Computed values

According to DFT (LDA), the 8-formula-unit CaTiO3 perovskite supercell with 4 Nd substituted for Ca and 4 Al for Ti (one quasi-random cell, stress-free, space group P1, pseudocubic axes a ≤ b ≤ c, single domain at 0 K and fixed strain) (remark: the same calculation in r2SCAN+rVV10 missed its lab check; the perovskite cell's tilts and polarity may come from its cation order; the cell is polar, so this may be a frozen ferroelectric's response; r2SCAN+rVV10 overestimates undoped CaTiO3's permittivity) has an εr along a between E = −1 and +1 MV/cm of 37.2, a field-induced polarization along a at 1 MV/cm (stiffer sense) of 3.19 μC/cm², a stored energy density at 1 MV/cm along a (stiffer field polarity) of 1.58 J/cm³, a change in a-axis polarization from 0 to 1 MV/cm for the field polarity with the larger response of 3.22 μC/cm² and an energy-storage density W at E = 1 MV/cm (E ∥ a, softer sense) of 1.60 J/cm³.
At the r2SCAN+rVV10 with PBEsol's Born charges and ε∞ level, Ta-substituted SrZrO3 perovskite (2 Ta replacing Zr, 1 Sr vacancy, 8-f.u. cell) (lowest arrangement found, stress-free, space group P1, pseudocubic axes a ≤ b ≤ c, single domain at 0 K and fixed strain) (remark: not checked against measurements; the cell is polar, so this may be a frozen ferroelectric's response) shows a relative permittivity εr in the b direction from the D–E chord between ±1 MV/cm of 42.4, a polarization change ΔP along b under a field of 1 MV/cm applied in the stiffer sense of 3.64 μC/cm², a stored energy density at 1 MV/cm along the b axis for the stiffer field polarity of 1.81 J/cm³, an induced polarization ΔP at E = 1 MV/cm in the more polarizable sense of b of 3.69 μC/cm² and an energy storage density at 1 MV/cm along b, in the softer direction of 1.85 J/cm³.
According to r2SCAN+rVV10 with PBEsol's Born charges and ε∞, anatase TiO2 with 1 Pb for Ti and 2 interstitial H in 16 formula units (lowest arrangement found, stress-free, space group C2, the ideal anatase cell's axes a ≤ b, single domain at 0 K and fixed strain) (remark: this method missed its lab check) has a relative permittivity εr in the b direction from the D–E chord between ±1 MV/cm of 43.5, a polarization change ΔP along b under a field of 1 MV/cm applied in the stiffer sense of 3.75 μC/cm², a stored energy density at 1 MV/cm along the b axis for the stiffer field polarity of 1.88 J/cm³, an induced polarization ΔP at E = 1 MV/cm in the more polarizable sense of b of 3.78 μC/cm² and an energy storage density at 1 MV/cm along b, in the softer direction of 1.89 J/cm³.
At the DFT-PBEsol level, a (111)-stacked superlattice of perovskite-structured CaTiO3 and CaZrO3 (1 and 1 cation planes in turn, stress-free, space group P21/c, pseudocubic axes a ≤ b ≤ c, single domain at 0 K and fixed strain) (remark: the same calculation in r2SCAN+rVV10 missed its lab check; r2SCAN+rVV10 overestimates undoped CaTiO3's permittivity) shows an out-of-plane dielectric constant between fields of ±1 MV/cm of 60.8, a ΔP⊥ at an out-of-plane field of 1 MV/cm of 5.29 μC/cm² and a capacitive energy density with an electric field of 1 MV/cm across the layers of 2.63 J/cm³.
At the DFT-PBEsol level, anatase TiO2 co-doped with 1 Dy substituting for Ti and 1 interstitial H per 16 formula units (lowest arrangement found, stress-free, space group Pm, the ideal anatase cell's axes a ≤ b, single domain at 0 K and fixed strain) (remark: the same calculation in r2SCAN+rVV10 missed its lab check; functionals disagree on whether it's polar) shows an εr along a between E = −1 and +1 MV/cm of 59.5, a P_ind along a at 1 MV/cm of 5.18 μC/cm² and an energy stored per unit volume at 1 MV/cm in the a direction of 2.55 J/cm³.
According to r2SCAN+rVV10 with PBEsol's Born charges and ε∞, rutile-type TiO2 with 4 substitutional V and 1 vacancy, both on the Ti sublattice, per 12 formula units (lowest arrangement found, stress-free, space group P1, the ideal rutile cell's axes a ≤ b, single domain at 0 K and fixed strain) (remark: this method missed its lab check; another form of the cell is lower in this method; the cell is polar, so this may be a frozen ferroelectric's response; undoped rutile TiO2 comes out much too soft) has a dielectric constant along c between fields of ±1 MV/cm of 120, a P_ind (1 MV/cm, c axis, stiffer polarity) of 10.35 μC/cm², a U_stored (1 MV/cm, E ∥ c, stiffer polarity) of 5.01 J/cm³, an induced polarization at 1 MV/cm in the softer direction along the c axis of 10.78 μC/cm² and an energy storage density at 1 MV/cm in the softer direction along the c axis of 5.31 J/cm³.
At the r2SCAN+rVV10 with PBEsol's Born charges and ε∞ level, a coherent periodic TiO2/ZrO2 multilayer in the anatase structure with (100)-oriented layers (3 and 1 cation planes in turn, stress-free, space group P21/m, the ideal anatase cell's axes, single domain at 0 K and fixed strain) (remark: this method missed its lab check) shows an out-of-plane dielectric constant between fields of ±1 MV/cm of 89.1, a ΔP⊥ at an out-of-plane field of 1 MV/cm of 7.80 μC/cm² and a capacitive energy density with an electric field of 1 MV/cm across the layers of 3.95 J/cm³.
According to DFT-PBEsol, rutile TiO2 with 2 Ti replaced by In and 1 by Mo in a supercell of 16 formula units (lowest arrangement found, stress-free, space group P1, the ideal rutile cell's axes a ≤ b, single domain at 0 K and fixed strain) (remark: the same calculation in r2SCAN+rVV10 missed its lab check; the rutile cell can't hold a distortion that may lower it; undoped rutile TiO2 comes out much too soft) has a dielectric constant along c between fields of ±1 MV/cm of 195, a P_ind (1 MV/cm, c axis, stiffer polarity) of 16.22 μC/cm², a U_stored (1 MV/cm, E ∥ c, stiffer polarity) of 7.74 J/cm³, an induced polarization at 1 MV/cm in the softer direction along the c axis of 18.15 μC/cm² and an energy storage density at 1 MV/cm in the softer direction along the c axis of 8.70 J/cm³.